DFT results

According to M06-SX, Mg4TeSe3 (Pm-3m) (remark: doubtful: it includes the strain energy of another functional's geometry) has an E_mix (ref. MgSe and MgTe, both Fm-3m) of 48.46 meV atom⁻¹.